Calculated properties

Within DFT-HSE06, Si_Ga near the a-Al2O3/a-InGa3Zn2O8 interface (z = 2.0 Å into amorphous InGa3Zn2O8, with z = 0 at interface 1) (remark: one site in one model; shallow levels aren't counted) is found to have a stable defect charge from VBM to CBM of amorphous InGa3Zn2O8 of 1 e.
Within TASK, H interstitial near the amorphous HfO2/amorphous InGa3Zn2O8 interface (6.3 Å from interface 1 in a-InGa3Zn2O8, bonded to 1 O for q = +1 and to 1 Ga + 1 Zn for q = -1) (remark: one site in one model; shallow levels aren't counted; includes a wider rearrangement of the stack) is found to have a stable defect charge from VBM to CBM of amorphous InGa3Zn2O8 of 1 e.